* B20 PtAl in P213: SCAN+rVV10 density of states within about 0.4 eV of the Fermi energy 0.218 states/eV per atom